{"compound": "hydroxylated α-cristobalite SiO2(101) with 4.9 single silanols per nm²", "system": "reaction O-Zr(NMe2)3* + H → O-Zr(NMe2)2* + HNMe2 (ligand's removal by a hydrogen atom; following O-H* + Zr(NMe2)4 → O-Zr(NMe2)3* + HNMe2; the grafted Zr is bonded to one O and one OH of the surface), 1.63 nm² cell", "method": "rev-vdW-DF2//r²SCAN+rVV10", "remark": "not checked against measurements; a lower path may exist; other bonds change too", "E_a,rev (from adsorbed products) [eV]": 1.04, "ΔE‡_overall, largest rise from any state to a subsequent one, desorption step included [eV]": 0.63}
{"compound": "amorphous InGaZnO4", "system": "O atom (bonded to 3 In; 3.83 Å from the defect) at interstitial H (charge -1; as H on metal; nearest metals Ga at 1.8 Å, In at 2.0 Å, Zn at 2.3 Å, Ga at 2.9 Å and In at 3.2 Å)", "method": "r²SCAN", "remark": "such values missed their lab check; a learned potential made the glass; usually not the lowest form at this charge; includes a lasting rearrangement of the glass", "NQCC C_Q for ¹⁷O [MHz]": 4.71, "EFG asymmetry parameter η": 0.26}